DFT results

r2SCAN+D3(BJ) predicts that a 2D sheet of rhombohedral ordered MoSe1.75S0.25 (R3m) (1 layer) (remark: doubtful) has a CBM depth below vacuum of 3.94 eV.
HSE06 predicts that orthorhombic Hf2N2SnTiZn2 (Amm2) has a density of electronic states g(E) within roughly 0.4 eV on either side of the Fermi level of 0.418 states/eV per atom.